DFT results

monoclinic FeMnB$_8$ (P2/m, monoclinic) / r²SCAN / average distance between Mn and its 12 nearest neighbours 2.144 angstrom / average distance between Fe and its 12 nearest neighbours 2.135 angstrom